{"formula": "YRhAl5", "sg": "P4/mmm", "xc": "r²SCAN", "E_form [eV/atom]": -0.7}
{"formula": "FeF2", "sg": "Pbcn", "xc": "GGA-PBEsol", "remark": "not the ground state", "E_form [eV/atom]": -1.8, "measured": "FeF2 (P42/mnm): formation enthalpy = -711.3 kJ/mol, or -2.457 eV/atom (298 K)"}
{"formula": "GeSiC", "sg": "I4_1md", "xc": "PET-OMat-S (machine-learned potential)", "E_form [eV/atom]": 0.4}
{"formula": "LuScCl4Br2", "sg": "C2", "xc": "PET-MAD-S 1.6+D3(BJ) (machine-learned potential)", "E_form [eV/atom]": -2.5}
{"formula": "ScAsO4", "sg": "P2_1/c", "xc": "GGA-PBEsol", "E_form [eV/atom]": -2.3}
{"formula": "TaMn5", "sg": "Cmmm", "xc": "GGA-PBEsol", "E_form [eV/atom]": 0.0}
{"formula": "MgBe5NiO8", "sg": "Immm", "xc": "GGA-PBEsol", "E_form [eV/atom]": -2.0}
{"formula": "zeta-Cu10Sn3", "sg": "P6_3/m", "xc": "GGA-PBEsol", "E_form [eV/atom]": 0.0}